Calculated properties

K2ZrO3 in Cmmm / PBEsol / calculated band-gap energy: 2.31 eV
BaPtTeO6 in P312 / DD-r2SCANH / calculated band-gap energy: 4.95 eV
CuAl3As2Se2 in P-4m2, on the lattice of CuAl3As2Te2 / HSE06 / calculated band-gap energy: 1.49 eV
GaAl2P3 in P3m1, +3% strain along [0001], no Poisson relaxation / HSE06@PBE / calculated band-gap energy: 2.19 eV